| Compound | Space group | Case | Method | Remark | Result |
|---|---|---|---|---|---|
| Ru2Al3 | I4/mmm | interstitial N, most stable site, N next to 2 Al and 4 Ru, N taken from N2 gas | RPBE on rescaled r²SCAN geometries | not checked against measurements | dissolution energy neglecting zero-point vibrations 0.90 eV; zero-point-corrected dissolution energy (zero-point term from r²SCAN) 0.94 eV |
| dissociative electron ionisation of an isolated MoHF5 molecule giving neutral MoHF4, F⁺ and 2 outgoing electrons | - | - | B2GP-PLYP-D3(BJ)//ωB97X-D3(BJ) | not checked against measurements | thermochemical reaction threshold ΔE(0 K) 20.76 eV |
| amorphous Al2O3 slab with an areal density of 7.2 OH per nm² | - | etch step *Al + *OH + HCl(g) + H2O(g) → *Al-Cl + H2O(g) + H2O(g) (HCl turning OH into H2O, with H2O as the proton's relay), 1.11 nm² cell | RPBE//r²SCAN+rVV10 | not checked against measurements; a barrierless path may exist; a higher saddle may lie on the way; one patch of a glass that a learned potential made; other bonds change too; the saddle covers only a later part of the step; the saddle covers only part of the step; the saddle may be that of another motion; the surface is metastable, as it has a lower form | Ea,rev (from the adsorbed products) 0.11 eV |
| the gas-phase reaction TeH(OEt) → TeH2 + MeCHO | - | - | r²SCAN-D4//PBE0-D3(BJ) | not checked against measurements | ΔrH(298 K) 2.6 kJ/mol |
| Al1 Pt1 | No. 198 | freestanding 0.98-nm-thick (100)-oriented thin film, 8 atomic layers, both faces Al/Pt-terminated and cut 0.92 Å above the next Al/Pt layer | PBEsol on rescaled r²SCAN geometries | not checked against measurements | energy ΔE above the bulk crystalline phase (T = 0 K) 0.306 eV per atom; excess energy per unit nominal surface area at 0 K 1.66 J m⁻² |
| 4H-SiC(0001) surface with one OH group bonded to each topmost Si | - | reaction O-H* + MoF6 → O-MoF5* + HF, 0.98 nm² cell | HSE06-D3(BJ)//r²SCAN+rVV10 with a ωB97M-V cluster correction | r2SCAN+rVV10 missed its lab check on barriers; a higher saddle may lie on the way; on the hexagonally stacked one of this polytype's two terraces | energy of the transition state with respect to the separated reactants -0.04 eV |
| BH2OC(CH3)(CHC(CH3)(O)) adsorbed on Cu(111) | - | - | rev-vdW-DF2 | - | shortest B-Cu distance (adsorbate B, surface Cu) 2.20 angstrom; shortest H-Cu distance (adsorbate H, surface Cu) 1.81 angstrom; shortest O-Cu distance (adsorbate O, surface Cu) 2.03 angstrom; max. B-H bond length (adsorbate) 1.26 angstrom; B–O bond length in the adsorbate 1.45 angstrom; max. O-C bond length (adsorbate) 1.33 angstrom |
| epitaxial Re strained to the in-plane lattice of Ir(111) | - | - | RPBE | the same calculation in r2SCAN+rVV10 missed its lab check on wetting | energy change per atom on transferring metal from its unstrained bulk to monolayer 1 (negative when it wets) 0.14 eV; formation energy per atom of monolayer 2 relative to the unstrained bulk metal -0.19 eV; formation energy per atom of monolayer 3 relative to the unstrained bulk metal -0.04 eV; Δγ for the first monolayer, bulk-metal reference 0.34 J m⁻²; average energy per atom to desorb the whole first monolayer as free atoms 6.90 eV; energy per atom to bury the first monolayer beneath the top substrate layer -0.77 eV |
| gaseous (CH3)2NCHCH3 | - | - | ωB97M-V//ωB97X-D3(BJ) | not checked against measurements | adiabatic IP 5.09 eV |
| α-GeSe | Pnma | Zr on Ge's site | G0W0 from r²SCAN + r²SCAN+rVV10 relaxation energies | less sure for a partly filled d or f shell; not converged with the cell's size; not checked against measurements | (+1/+2) charge transition level above the VBM 0.67 eV |
| atomic Br on hydroxylated m-ZrO2(-111) (4.5 bridging OH/nm²) | - | coverage 0.75 per nm² | rev-vdW-DF2//r²SCAN+rVV10 | not checked against measurements | adsorption energy (negative if bound) -1.12 eV; binding energy relative to ½ Br2 (negative = more stable than ½ Br2) 0.12 eV |
| NH2/NH-terminated amorphous Si3N4 (4.3 NH2/nm², 4.3 NH/nm²) | - | reaction [C6H5S]* + HfCp(NMe2)3 → NMe2* + [C6H5S]Hf(C5H5)(NMe2)2 (HfCp(NMe2)3 = (cyclopentadienyl)tris(dimethylamido)hafnium) at a full inhibitor layer of benzenethiol (bound by PhSH + NH2* → C6H5S* + NH3; 3.4 per nm²), less one molecule per cell,, 1.16 nm² cell, gas at 10 Pa | transition-state theory on r²SCAN+rVV10 | not checked against measurements; from a constrained structure, not a true saddle; its edge-sharing tetrahedra may be unusually reactive; one patch of a glass that a learned potential made; the final products' energy is unknown; the slab has a lower form; with estimated vibrations | log₁₀ of the net reaction rate per surface site (s⁻¹) at 150 °C, side reactions ignored -45.2; log₁₀ of the net reaction rate per surface site (s⁻¹) at 250 °C, side reactions ignored -37.6; log₁₀ of the net reaction rate per surface site (s⁻¹) at 350 °C, side reactions ignored -32.4 |